First-principles data

* Li2TaNbO6 (space group P4/m), at 8 GPa: HSE06@PBE theoretical lowest direct band-gap energy E_dir 4.157 eV